Task: estimate the r²SCAN result for a neutral As vacancy in CaPtAs (P-6m2) (24-atom cell) (remark: doubtful).
Answer: density of electronic states g(E) within roughly 0.4 eV on either side of the Fermi level 0.447 states/eV per atom